Calculations on CoNbP2S2Ta2 in No. 160 with DFT-PBEsol yield a calculated band gap of 0.00 eV.
Calculations on Pd4In3Ge in Im-3m with DFT-r2SCAN yield a volume of 17.1 Å³/atom.
Calculations on GaO6Sc2Ti in No. 57 with r2SCAN+U yield a magnetic moment of 0.00 μB/atom.
Calculations on CrFeP2 in No. 31 with DFT-r2SCAN yield a bulk modulus of 150 GPa.
Calculations on Ag4P3 in No. 148 with r2SCAN+rVV10 yield a volume of 18.0 Å³/atom.
Calculations on AcFeO6SrTa in No. 7 with r2SCAN+U yield a calculated least direct gap of 2.54 eV.
Calculations on Al2FeSc in No. 63 (double counting: fixed, bands: pbesol, kelvin: 600) with PBEsol+DMFT at 600 K with a fixed double counting, paramagnetic yield a paramagnet's gap by DMFT of 0.0 eV, a mass enhancement by DMFT of 1.71, an electronic heat capacity coefficient γ by DMFT, per formula unit of 19.4 mJ/(mol K²), a paramagnet's largest lasting local moment along one axis by DMFT of 0.93 μB and a largest instantaneous local moment along one axis by DMFT of 1.93 μB.
Calculations on AsF5Sr2Ti2 in No. 166 with r2SCAN+U yield a largest atomic moment of 0.95 μB, a magnetisation of 0.00 T and a lead of parallel spins over the best other order of -210 meV per magnetic atom.
Calculations on RbK5Si6B18 in Cm with DFT-r2SCAN yield a bulk modulus of 99 GPa.
Calculations on LuO in P-3m1 with DFT-r2SCAN yield a volume of 17.3 Å³/atom.
Calculations on Cu2Ge2RhSi2Ti2 in No. 62 with DFT-r2SCAN yield a density of 6.78 g/cm³, an energy above competing phases of 46 meV/atom, a cohesive energy of 4.90 eV/atom and a states at Fermi level of 0.28 per eV per atom.
Calculations on MnN4VZn3 in No. 8 with DFT-r2SCAN yield a formation energy of -0.46 eV/atom.
Calculations on Mo6N2S6Ti in No. 148 with DFT-r2SCAN yield a density of 5.77 g/cm³, an energy above competing phases of 309 meV/atom, a cohesive energy of 4.99 eV/atom and a states at Fermi level of 0.51 per eV per atom.
With DFT-r2SCAN, we obtain for Ir2O3F in P2/m a calculated band gap of 0.00 eV.
With r2SCAN+U, we obtain for ZnCo2MnO4 in Amm2 a calculated band gap of 1.12 eV.
Calculations on Cu12Mo3O36S5 in No. 6 with r2SCAN+U (remark: the magnetic order is undecided) yield a magnetic moment of 0.00 μB/atom.